Calculated properties

Formula, System, Theory, Remark, Result
a-InGaZnO (In:Ga:Zn = 1:3:2), "O atom (bonded to 2 In and 2 Ga; 3.56 Å from the defect) at an O vacancy holding one H (charge +1; as H on metal; the missing O was bonded to 2 In, 1 Ga and 1 Zn; nearest metals In at 2.1 Å, In at 2.2 Å, Ga at 2.2 Å, Zn at 2.6 Å and Zn at 3.6 Å)", LAK on r2SCAN geometries, such values missed their lab check; a learned potential made the glass, C_Q (e²qQ/h) of ¹⁷O 2.70 MHz
a-InGaZnO (In:Ga:Zn = 3:1:1), "O atom (bonded to 3 In and 1 Zn at 2.02 to 2.61 Å), pristine structure from quench run 4", DFT (r2SCAN), such values missed their lab check; a learned potential made the glass, C_Q (e²qQ/h) of ¹⁷O 3.14 MHz; electric-field-gradient (EFG) asymmetry η 0.13
InGaZnO₄ with an amorphous structure, "O atom (bonded to 2 In, 1 Ga and 1 Zn; 3.08 Å from the defect) at an O vacancy (charge +2; the missing O was bonded to 2 In and 2 Zn; nearest metals Zn at 2.2 Å, In at 2.4 Å, In at 2.4 Å, Ga at 3.0 Å and Zn at 3.5 Å)", DFT (r2SCAN), such values missed their lab check; a learned potential made the glass; includes a lasting rearrangement of the glass, C_Q (e²qQ/h) of ¹⁷O 2.99 MHz; electric-field-gradient (EFG) asymmetry η 0.73
amorphous gallium-zinc oxide (1:5 Ga:Zn), "O atom (bonded to 1 Ga and 2 Zn; 3.71 Å from the defect) at an O vacancy (charge 0; the missing O was bonded to 4 Zn; nearest metals Zn at 1.5 Å, Zn at 1.6 Å, Zn at 2.3 Å, Zn at 2.4 Å and Zn at 3.6 Å)", HSE06 on r2SCAN geometries, such values missed their lab check; a learned potential made the glass, C_Q (e²qQ/h) of ¹⁷O 4.83 MHz
a-InGaZnO (In:Ga:Zn = 1:2:1), "O atom (bonded to 2 In, 1 Ga and 1 Zn; 2.60 Å from the defect) at an O vacancy (charge 0; the missing O was bonded to 3 In and 1 Ga; nearest metals In at 1.3 Å, Ga at 2.0 Å, In at 2.4 Å, In at 2.5 Å and Zn at 3.1 Å)", DFT (r2SCAN), such values missed their lab check; a learned potential made the glass, C_Q (e²qQ/h) of ¹⁷O 1.30 MHz; electric-field-gradient (EFG) asymmetry η 0.80
a-InGaZnO (In:Ga:Zn = 2:1:3), "O atom (bonded to 2 In and 2 Zn; 3.70 Å from the defect) at interstitial H (charge +1; as a hydroxyl; nearest metals Zn at 2.3 Å, Zn at 2.3 Å, Zn at 2.7 Å, Zn at 2.7 Å and Ga at 2.8 Å)", DFT (r2SCAN), such values missed their lab check; a learned potential made the glass, C_Q (e²qQ/h) of ¹⁷O 1.84 MHz; electric-field-gradient (EFG) asymmetry η 0.63
a-InGaZnO (In:Ga:Zn = 3:1:2), "O atom (bonded to 3 In at 2.01 to 2.21 Å), pristine structure from quench run 5", DFT (r2SCAN), such values missed their lab check; a learned potential made the glass, C_Q (e²qQ/h) of ¹⁷O 4.30 MHz; electric-field-gradient (EFG) asymmetry η 0.84
a-InGaZnO (In:Ga:Zn = 5:1:3), "O atom (bonded to 3 In and 1 Zn; 2.83 Å from the defect) at an O vacancy holding one H (charge +1; as H on metal; the missing O was bonded to 3 In and 1 Zn; nearest metals In at 2.0 Å, In at 2.2 Å, Zn at 2.2 Å, In at 2.7 Å and In at 3.5 Å)", DFT (r2SCAN), such values missed their lab check; a learned potential made the glass, C_Q (e²qQ/h) of ¹⁷O -1.71 MHz; electric-field-gradient (EFG) asymmetry η 0.26
amorphous In-Zn oxide (In:Zn = 2:1), "O atom (bonded to 3 In and 1 Zn; to 2 In and 2 Zn without the defect; 2.52 Å from the defect) at an O vacancy holding one H (charge -1; as H on metal; the missing O was bonded to 3 In and 1 Zn; nearest metals In at 1.8 Å, In at 2.0 Å, Zn at 2.1 Å, In at 3.2 Å and In at 3.4 Å)", LAK on r2SCAN geometries, "such values missed their lab check; a learned potential made the glass; it may ionize in a larger cell; metals trap two of the electrons, and in HSE06 such forms are almost never as stable as charge +1; includes a lasting rearrangement of the glass", C_Q (e²qQ/h) of ¹⁷O 2.63 MHz
amorphous In-Zn oxide (In:Zn = 5:1), "O atom (neighbours In at 2.10 Å (which has 5 O), In at 2.13 Å (5 O), In at 2.14 Å (5 O), Zn at 2.41 Å (5 O); 2.88 Å from the defect) at an O vacancy holding one H (charge +1; as H on metal; the missing O was bonded to 4 In; nearest metals In at 2.0 Å, In at 2.2 Å, In at 2.8 Å, In at 3.0 Å and In at 3.6 Å)", DFT (r2SCAN), such values missed their lab check; a learned potential made the glass, C_Q (e²qQ/h) of ¹⁷O 5.37 MHz; electric-field-gradient (EFG) asymmetry η 0.54
amorphous In-Ga oxide (In:Ga = 3:1), "O atom (bonded to 1 In and 2 Ga at 1.83 to 2.14 Å), defect-free, quenched sample 4", HSE06 on r2SCAN geometries, such values missed their lab check; a learned potential made the glass, C_Q (e²qQ/h) of ¹⁷O 5.33 MHz
amorphous indium-gallium oxide (2:1 In:Ga), "O atom (bonded to 2 In and 1 Ga; 3.61 Å from the defect) at interstitial H (charge -1; as H on metal; nearest metals Ga at 1.8 Å, In at 1.8 Å, In at 2.9 Å, Ga at 3.0 Å and Ga at 3.3 Å)", DFT (r2SCAN), such values missed their lab check; a learned potential made the glass; usually not the lowest form at this charge, C_Q (e²qQ/h) of ¹⁷O 4.60 MHz; electric-field-gradient (EFG) asymmetry η 0.46
a-InGaZnO (In:Ga:Zn = 2:1:1), "O atom (bonded to 3 In; 2.88 Å from the defect) at an O vacancy (charge +2; the missing O was bonded to 3 In and 1 Zn; nearest metals In at 2.4 Å, Zn at 2.5 Å, In at 2.6 Å, In at 2.6 Å and In at 3.4 Å)", DFT (r2SCAN), such values missed their lab check; a learned potential made the glass, C_Q (e²qQ/h) of ¹⁷O 6.48 MHz; electric-field-gradient (EFG) asymmetry η 0.43
amorphous In2O3, "O atom (bonded to 4 In at 2.11 to 2.30 Å), defect-free, quenched sample 2", LAK on r2SCAN geometries, such values missed their lab check; a learned potential made the glass, C_Q (e²qQ/h) of ¹⁷O -1.92 MHz
a-InGaZnO (In:Ga:Zn = 4:2:3), "O atom (bonded to 1 In, 2 Ga and 1 Zn; 3.43 Å from the defect) at interstitial H (charge -1; as H on metal; nearest metals Zn at 1.7 Å, Zn at 1.8 Å, In at 2.4 Å, In at 3.2 Å and Ga at 3.2 Å)", HSE06 on r2SCAN geometries, such values missed their lab check; a learned potential made the glass; usually not the lowest form at this charge; includes a lasting rearrangement of the glass, C_Q (e²qQ/h) of ¹⁷O 2.85 MHz
amorphous In-Ga-Zn oxide (In:Ga:Zn = 1:3:6), "O atom (bonded to 2 Ga and 1 Zn; 3.90 Å from the defect) at an O vacancy (charge 0; the missing O was bonded to 2 Ga and 1 Zn; nearest metals Ga at 1.3 Å, Ga at 1.7 Å, Zn at 2.3 Å, Ga at 3.1 Å and Zn at 3.1 Å)", LAK on r2SCAN geometries, such values missed their lab check; a learned potential made the glass, C_Q (e²qQ/h) of ¹⁷O 5.34 MHz